crystal  case  theory  remark  result
α-cristobalite SiO2(101) with an F coverage of 4.9 nm⁻²  ligand transfer F* + AlF(CH3)2 → CH3* + AlF2(CH3), which hands CH3 to a top Si atom (originally bonded to 3 O and 1 F), 1.63 nm² cell  r2SCAN+rVV10  -  ΔE_ZPE for the barrier measured from the adsorbed state 0.03 eV; ΔZPE‡ (separated reactants → TS) 0.06 eV; zero-point vibrational energy correction to the adsorption energy before reaction 0.03 eV; zero-point vibrational energy correction to the overall reaction energy, separated reactants to separated products 0.03 eV
NH2/OH/NH-terminated a-Si2N2O (1.7, 3.4 and 3.4 groups/nm², respectively)  etch step (*NH)2(*O)Si(OH) + H2O(g) → (*NH)(*O)Si(OH)2 + *NH2 (H2O breaking the Si-N back bond, with a neighbouring group of the surface as the proton's relay), at the Si that starts bonded to O at 1.62, O at 1.66, N at 1.70 and N at 1.73 Å, whose 1.73 Å bond breaks, 1.18 nm² cell  r2SCAN+rVV10  one patch of a glass that a learned potential made; one site of one small amorphous model; the surface is metastable, as it has a lower form  zero-point vibrational energy (ZPVE) correction to the barrier height from the adsorbed state -0.06 eV; zero-point correction to the barrier measured from the separated reactants 0.05 eV; ΔZPE_ads (before reaction) 0.1 eV
Ge(100)(2×1) with two H atoms per dimer (one on each Ge)  etch step (*Ge)GeF3 + HF(g) + NH3(g) → *GeH + GeF4(g) + NH3(g) (HF breaking the last Ge-Ge back bond, with NH3 as the proton's relay; once the site has reacted with 2 HF), 1.28 nm² cell  r2SCAN+rVV10  the saddle covers only part of the step  zero-point vibrational energy (ZPVE) correction to the barrier height from the adsorbed state -0.11 eV; zero-point correction to the barrier measured from the separated reactants 0.03 eV
bare β-Si3N4(0001)  reaction AlMe2* → AlMe* + Me* (further dissociation; following AlMe3 → AlMe2* + Me*; the grafted Al is bonded to three N and one Si of the surface), 1.50 nm² cell  r2SCAN+rVV10  a ligand had already left the adsorbed group, unlike in the equation; the starting fragment isn't quite the equation's  ZPE correction to the forward activation energy -0.03 eV; zero-point correction to the reaction energy 0.03 eV
hydroxyl-covered α-Al2O3(0001) surface bearing 15.3 bridging OH groups nm⁻²  reaction O-H* + (O)2AlMe* → (O)3Al* + CH4 (later ligand exchange; following O-H* + AlMe3 → O-AlMe2* + CH4 and then O-H* + O-AlMe2* → (O)2AlMe* + CH4; the grafted Al is bonded to two O and one OH of the surface), 1.37 nm² cell  r2SCAN+rVV10  -  zero-point energy difference between transition state and initial state -0.11 eV; zero-point vibrational energy (ZPVE) correction to the reaction energy for forming the separated products -0.04 eV